Computed values

Formula; Symmetry; Functional; Mean Bader atomic volume of calcium [Å^3]; Mean Bader atomic volume of gold [Å^3]; Mean Bader atomic volume of silicon [Å^3]
Ca2AuSi; P2_1/m, No. 11; r²SCAN; 15.2; 36.1; 33.4